[DFT-r2SCAN] Sr2Pt4Zn3In in P-4m2, Sn substituting for In, 1 in 4: density of states within about 0.4 eV of the Fermi level = 0.344 states/eV per atom
[DFT (LDA)] UCoAl in P-62m, Si substituting for Al, 1 in 9: density of states within about 0.4 eV of the Fermi level = 1.702 states/eV per atom, spin polarisation near the Fermi level = 30.21 %, net spin moment of the cell = 8.177 μB, largest spin moment on one atom = 0.964 μB
[DFT-HSE06] monoclinic Ag₅Al₃ in Cm, neutral hydrogen interstitial, 32-atom cell: density of states within about 0.4 eV of the Fermi level = 0.186 states/eV per atom
[DFT-r2SCAN] monoclinic In₂Sb₂SeTe₅ in Cm, neutral interstitial indium, 30-atom cell: density of states within about 0.4 eV of the Fermi level = 0.290 states/eV per atom